First-principles data

Sn at the (21-31) TB in hcp Ru (solute coverage of one atom per 0.93 nm²) was studied in PBEsol (remark: only its sign in r2SCAN was checked against measurements), where its Rice-Wang change in the work of separation per solute atom (negative if embrittling) (solute at its most stable site on either fracture surface) equals -2.01 eV.
Within rev-vdW-DF2, the reaction Ni(CH2CHCH2)2(g) + 12 H2O(g) → Ni(s) + 6 CO2(g) + 17 H2(g) (remark: this method missed its lab check, putting depositions too far uphill) is found to have an electronic reaction energy of 4.59 eV, a reaction free energy with each gas at 1 bar (200 °C) of -3.27 eV, a reaction free energy with each gas at 1 bar (300 °C) of -4.29 eV and a reaction free energy with each gas at 1 bar (400 °C) of -5.37 eV.
P on Si's site near the interface of SiO2 on Si0.75Ge0.25(001) strained to Si (1.1 Å into the amorphous SiO2 from interface 1, at a site bonded to 4 O) was studied in HSE06 (remark: one site in one model; this method missed its lab check), where its isotropic Ge-73 hyperfine coupling of the atom with the most spin (charge state 0) equals -88.8 MHz.
oxygen-doped wurtzite AlN (6.25% of the anion sites) with 2.08% compensating cation vacancies ((0001) film at 0% biaxial strain, Al47N45O3 cell, uniform polarization reversal through the layered hexagonal structure) was studied in r2SCAN+rVV10, where its spontaneous polarization (half the charge switched along c) equals 130.8 μC/cm², its mean travel of the anions relative to the cations equals 1.168 Å and its effective charge of an anion over its travel equals -2.89 e.